Within r2SCAN, Zr5CoIn3 [P63/mcm] is found to have a ΔEf of -0.35 eV per atom.